Computed values

compound, space group, system, theory, remark, result
ordered Mg0.5Zn0.5O, P4/mmm, -, PET-OMat-S+D3(BJ) (machine-learned potential), -, lowest optical phonon frequency at Γ (imaginary shown as negative) 186.1 cm⁻¹
HfMoN2, P-6m2, "under biaxial strain of -4.5% in the (0001) plane, other dimensions fixed", PET-OMAD-S (machine-learned potential), without LO-TO splitting, highest optical phonon frequency at Γ 721 cm⁻¹
ordered In0.75Al0.25N, Cm, biaxially strained by -0.75% in the (001) plane, r2SCAN meta-GGA, -, a-axis length 12.51 Å; unit-cell parameter b 3.398 Å; lattice constant c 5.974 Å; ρ 6.299 g cm⁻³; avg. NN distance rNN 2.016 Å; minimum first-shell distance around N 1.904 Å
IMnPZn, Cm, biaxially strained by +0.75% in the (010) plane, PET-OMat-S (machine-learned potential), doubtful, strain-induced change in total energy 0.429 meV per atom; average in-plane stress (tensile positive) 0.336 GPa